First-principles data

| Compound | Space group | System | Theory | Remark | Result |
|---|---|---|---|---|---|
| NiAs-type SnCu | - | at 3 GPa | DFT (LDA) | - | near-Fermi-level density of states (DOS, window half-width ≈ 0.2 eV) 0.321 states/eV per atom; mean Fermi speed 11.68 10⁵ m/s |
| Nb4VN5 | I4/mmm | +1% biaxial strain in the (100) plane | DFT (PBEsol) | - | near-Fermi-level density of states (DOS, window half-width ≈ 0.2 eV) 0.544 states/eV per atom; near-E_F spin polarization 16.74 %; highest spin magnetic moment among all atomic sites 0.883 Bohr magnetons; elastic strain energy 2.970 meV/atom; direction-averaged in-plane stress σ_ip (positive for tension) 4.497 GPa |
| GeSn₄C | P3m1, no. 156 | - | LAK | - | near-Fermi-level density of states (DOS, window half-width ≈ 0.2 eV) 0.165 states/eV per atom |
| Zn5Ga | P-6m2 | -4.5% uniaxial strain along [1-100], other dimensions held | DFT (PBEsol) | doubtful: the k-mesh, or the interpolation on it, may be too coarse | near-Fermi-level density of states (DOS, window half-width ≈ 0.2 eV) 0.259 states/eV per atom |